- HfO₂(-111) (monoclinic, hydroxylated, 2.3 terminal OH + 2.3 bridging OH + 2.3 H₂O per nm²), surface Hf atom (bonded to 6 O, and to N of the adsorbate; 1.9 Å below the adsorbate-free surface's top heavy atom) beside intact adsorbed Hf(NMe2)4, at a coverage of 0.76/nm²: r2SCAN on r2SCAN+rVV10 geometries (remark: at best metastable, as a reacted form is lower; a bond of the surface opens) Q_Bader of Hf (ground state) 2.65 e, final-state partial charge on Hf from Bader analysis, including the charge of the core hole 2.76 e
- In-Ga-Zn oxide (amorphous, 1:2:1 metal atomic ratio), O atom (neighbours Ga at 1.94 Å (which has 5 O), Ga at 1.98 Å (5 O), Zn at 1.99 Å (4 O), Zn at 2.48 Å (4 O); 2.53 Å from the defect) at an O vacancy (charge 0; the missing O was bonded to 1 In and 2 Zn; nearest metals Zn at 1.6 Å, In at 1.6 Å, Zn at 1.9 Å, Ga at 3.4 Å and Ga at 3.6 Å): LAK on r2SCAN geometries (remark: such values missed their lab check; a learned potential made the glass) electric quadrupole coupling constant C_Q of the O-17 nucleus 5.06 MHz, η (EFG) 0.43
- nickel disilicide (Fm-3m), diffusion of interstitial Zn: r2SCAN Bader atomic charge of zinc in the transition-state configuration 0.24 e, Zn magnetic moment at the saddle point 0.01 Bohr magnetons, relaxation volume ΔV_rel at the transition state 19.7 Å³, shortest Zn-Si interatomic distance at the saddle point 2.29 Å, shortest Zn-Ni interatomic distance at the saddle point 2.37 Å
- amorphous In-Ga-Zn oxide (In:Ga:Zn = 2:3:1), O atom (bonded to 1 In and 2 Ga; 3.84 Å from the defect) at an O vacancy (charge 0; the missing O was bonded to 3 In; nearest metals In at 1.4 Å, In at 2.1 Å, In at 2.2 Å, Ga at 3.1 Å and Zn at 3.3 Å): r2SCAN (remark: such values missed their lab check; a learned potential made the glass; the sign means little, as η is near 1) electric quadrupole coupling constant C_Q of the O-17 nucleus 5.33 MHz, η (EFG) 0.99
- Pca2₁ Hf₀.₅Zr₀.₅O₂ with 3.12% Sr on cation sites, compensated by vacancies on 1.56% of O sites, uniform cation-plane-crossing switching path through Pbcm (oxygen crosses), (001) film, ε_biax = -3%, one quasirandom Zr₁₆Hf₁₅SrO₆₃ cell: HSE06 on r2SCAN+rVV10 geometries theoretical electronic band gap (at the transition state) 5.05 eV
- Pca2_1 ZrO₂ (011) slab in vacuum (8 cation layers), c as the polar axis, biaxial strain of -1.5%, no adsorbates: LDA on r2SCAN+rVV10 geometries (remark: not checked against measurements; includes the effect of the field from its faces' net charge; it may have no barrier to the lower form; only metastable) surface excess energy per unit area, averaged over both sides and referenced to the equally strained crystal 2.001 J m⁻², energy relative to the unstrained bulk monoclinic (P21/c) phase 607.4 meV per cation
- gallium dangling bond back-bonded to three N atoms with an F atom added, near the interface of Si₃N₄ on the polar faces of Al₀.₂₅Ga₀.₇₅N, in the Al₀.₂₅Ga₀.₇₅N layer, 0.6 Å from its metal-polar (0001) boundary with Si₃N₄ (interface 1): HSE06 (remark: one site in one model; the passivant also bonds to other atoms; this method missed its lab check) isotropic N-14 hyperfine coupling constant of the atom with the largest spin density, charge state +1 17.3 MHz
- a 6-atom Sn cluster on Mo(110), with half a layer of O in threefold hollows (2×1), lowest form found, unreacted with the surface: RPBE (remark: the same calculation in r2SCAN+rVV10 missed its lab check; a larger cell may hold a lower, longer shape; rests on an intact structure that is metastable against reacting with the surface) per-atom dissociation energy of the supported cluster into isolated adatoms -0.09 eV, energy to remove one atom from the cluster as an isolated adatom -0.10 eV, mean adsorption energy per atom relative to free atoms (positive = exothermic) 2.72 eV, fragmentation energy into adsorbed clusters of 4 and 2 atoms 0.06 eV, fragmentation energy into adsorbed clusters of 3 and 3 atoms -0.22 eV